Within HSE06, the (Al_Zr–N_O) defect complex in monoclinic zirconium oxide (charge +1, spin 1/2, on the O site with 3 Zr at a mean 2.09 Å, about C1 symmetry, nucleus: Zr with 6 O at 2.03 to 2.30 Å and 1 N at 2.24 Å, 2.24 Å from the atom with the most spin) (remark: this charge is never the stable one; the isotropic part is numerically unsure by about 3 MHz; the isotropic part lacks core polarization) is found to have an isotropic ⁹¹Zr hyperfine coupling a of 7.87 MHz.